First-principles data

1. NbO2At [Cmcm]: rVV10 density ρ 6.827 g cm⁻³, mean NN distance 2.268 Å, a-axis length 3.876 Å, unit cell dimension b 21.66 Å, c-axis lattice parameter 3.881 Å, average Nb-site bond length (5 nearest neighbors) 2.019 Å
2. Ag2Ga2S3Se [No. 160]: r²SCAN+D3(BJ) density ρ 4.675 g cm⁻³, mean NN distance 2.376 Å, a-axis length 3.854 Å, c-axis lattice parameter 43.94 Å, average Ag-site bond length (4 nearest neighbors) 2.455 Å
3. ordered ZnS0.25Se0.75 [No. 8]: r2SCAN density ρ 5.020 g cm⁻³, mean NN distance 2.396 Å, a-axis length 14.67 Å, unit cell dimension b 3.952 Å, c-axis lattice parameter 6.841 Å, β (conventional cell) 117.8 °
4. Cs3RbBr3I [No. 38]: r2SCAN density ρ 3.569 g cm⁻³, mean NN distance 3.598 Å, a-axis length 5.175 Å, unit cell dimension b 14.74 Å, c-axis lattice parameter 10.38 Å, Rb–neighbour distance averaged over the 6 closest atoms 3.600 Å
5. TiVTa6 [No. 123]: r2SCAN density ρ 14.15 g cm⁻³, mean NN distance 2.809 Å, a-axis length 4.599 Å, c-axis lattice parameter 6.570 Å, average Ta-site bond length (8 nearest neighbors) 2.826 Å
6. Sc4Rh4Te3S [No. 215]: r2SCAN density ρ 7.025 g cm⁻³, mean NN distance 2.668 Å, a-axis length 6.196 Å, Te–neighbour distance averaged over the 4 closest atoms 2.698 Å, S–neighbour distance averaged over the 4 closest atoms 2.638 Å
7. CaYSbS [No. 160]: r2SCAN density ρ 4.352 g cm⁻³, mean NN distance 2.954 Å, a-axis length 4.233 Å, c-axis lattice parameter 20.86 Å, average Sb-site bond length (6 nearest neighbors) 3.055 Å
8. WNi2 [No. 71]: PBEsol density ρ 13.88 g cm⁻³, mean NN distance 2.526 Å, a-axis length 2.625 Å, unit cell dimension b 3.598 Å, c-axis lattice parameter 7.630 Å, average Ni-site bond length (12 nearest neighbors) 2.570 Å
9. SbPTeSe2 [No. 8]: r²SCAN+D3(BJ) density ρ 5.288 g cm⁻³, mean NN distance 2.540 Å, a-axis length 14.09 Å, unit cell dimension b 3.910 Å, c-axis lattice parameter 10.06 Å, β (conventional cell) 96.34 °
10. PbMg3Zn2Se6 [No. 8]: r2SCAN density ρ 4.919 g cm⁻³, mean NN distance 2.533 Å, a-axis length 14.76 Å, unit cell dimension b 4.167 Å, c-axis lattice parameter 10.83 Å, β (conventional cell) 116.3 °
11. Sr2SnSe3 [No. 164]: r2SCAN density ρ 4.894 g cm⁻³, mean NN distance 3.100 Å, a-axis length 4.394 Å, c-axis lattice parameter 10.77 Å, average Sn-site bond length (6 nearest neighbors) 3.076 Å
12. In4Al2N5Sb [No. 156]: r2SCAN density ρ 5.950 g cm⁻³, mean NN distance 2.086 Å, a-axis length 3.544 Å, c-axis lattice parameter 18.09 Å, average Sb-site bond length (4 nearest neighbors) 2.672 Å
13. Hf2CN [Pmma]: r2SCAN density ρ 13.21 g cm⁻³, mean NN distance 2.288 Å, a-axis length 5.415 Å, unit cell dimension b 3.209 Å, c-axis lattice parameter 5.543 Å, average Hf-site bond length (6 nearest neighbors) 2.293 Å
14. Ba4Co2Ag2CN [No. 139]: r2SCAN density ρ 6.218 g cm⁻³, mean NN distance 2.555 Å, a-axis length 8.233 Å, c-axis lattice parameter 7.164 Å, N–neighbour distance averaged over the 2 closest atoms 1.800 Å, C–neighbour distance averaged over the 2 closest atoms 1.782 Å
15. RbTlHgS2 [No. 13]: r2SCAN density ρ 5.404 g cm⁻³, mean NN distance 2.654 Å, a-axis length 7.285 Å, unit cell dimension b 5.736 Å, c-axis lattice parameter 8.156 Å, β (conventional cell) 90.64 °
16. ordered Si0.25Ge0.75 [No. 122]: r2SCAN density ρ 4.631 g cm⁻³, mean NN distance 2.416 Å, a-axis length 5.608 Å, c-axis lattice parameter 11.22 Å, Si–neighbour distance averaged over the 4 closest atoms 2.403 Å
17. BaZnOPo [No. 186]: r2SCAN density ρ 6.530 g cm⁻³, mean NN distance 2.293 Å, a-axis length 4.387 Å, c-axis lattice parameter 13.05 Å, avg. 1NN shell distance (Zn site) 1.891 Å
18. Li2TeSeO6F2 [No. 8]: r²SCAN+D3(BJ) density ρ 3.541 g cm⁻³, mean NN distance 1.747 Å, a-axis length 9.322 Å, unit cell dimension b 7.731 Å, β (conventional cell) 93.19 °, Se–neighbour distance averaged over the 4 closest atoms 1.639 Å
19. HgGa4Bi4Se [R3m]: r2SCAN density ρ 7.318 g cm⁻³, mean NN distance 2.685 Å, a-axis length 4.485 Å, c-axis lattice parameter 54.48 Å, average Bi-site bond length (4 nearest neighbors) 2.751 Å
20. Ti5Ir [No. 123]: r2SCAN density ρ 7.299 g cm⁻³, mean NN distance 2.752 Å, a-axis length 3.039 Å, c-axis lattice parameter 10.63 Å, average Ir-site bond length (12 nearest neighbors) 2.797 Å
21. NbCo2Ni [P4/mmm]: r2SCAN density ρ 9.418 g cm⁻³, mean NN distance 2.548 Å, a-axis length 3.662 Å, c-axis lattice parameter 3.543 Å, average Nb-site bond length (12 nearest neighbors) 2.562 Å
22. BiInO3 [No. 161]: r2SCAN density ρ 8.518 g cm⁻³, mean NN distance 2.151 Å, a-axis length 5.862 Å, c-axis lattice parameter 14.61 Å, average In-site bond length (6 nearest neighbors) 2.188 Å
23. Li2Al2SeS3 [No. 5]: HSE06 density ρ 2.451 g cm⁻³, mean NN distance 2.320 Å, a-axis length 11.73 Å, unit cell dimension b 5.612 Å, c-axis lattice parameter 5.674 Å, β (conventional cell) 118.1 °
24. ordered HgS0.5Se0.5 [No. 156]: PBEsol density ρ 7.854 g cm⁻³, mean NN distance 2.573 Å, a-axis length 4.243 Å, c-axis lattice parameter 6.947 Å, closest interatomic contact involving mercury 2.545 Å